With DFT (PBE), we obtain for ordered Ba0.75Sr0.25O (space group Pm-3m) (uniaxial [001] strain of +4.5%) a m_e* of 0.52 m_0.